V₂Ca₃O₈ (space group C2/m), Zr substitutional on vanadium, 1 of 8 replaced by HSE06 (remark: doubtful: the cell isn't fully relaxed) → substitution energy 1.9 eV
Bi₂Na (space group Fd3̄m), Ge substitutional on Bi, 1 of 16 replaced by SevenNet-l3i5 (machine-learned potential) → substitution energy 0.1 eV
AsO₂, P substitutional on O (site 1 of 3) in a sheet, 1 of 16 replaced by HSE06 (remark: doubtful: it includes the strain energy of another functional's geometry) → substitution energy 3.5 eV
Rh3Ga4 (space group R-3m), Au substituting for Rh (14-fold site), 1 in 12 by OFR2 (remark: doubtful: it includes the strain energy of another functional's geometry) → substitution energy 1.2 eV
alpha-RbN₃, K substitutional on Rb, 1 of 8 replaced by SevenNet-l3i5+D3(BJ) (machine-learned potential) → substitution energy 0.0 eV
ordered Hg₀.₇₅Zn₀.₂₅S₀.₅Se₀.₅ (space group Pmm2), Br substitutional on Se, 1 of 8 replaced by vdW-DF3-opt1 (remark: doubtful) → substitution energy -0.3 eV
La₄PoTe₃ (space group Pm3̄m), Bi substitutional on Po, 1 of 4 replaced by r2SCAN (remark: doubtful) → substitution energy 0.2 eV
In₇N₃P₃As (space group Cm), Pb substitutional on In (site 3 of 7), 1 of 14 replaced by optB88-vdW (remark: doubtful: it includes the strain energy of another functional's geometry) → substitution energy 1.4 eV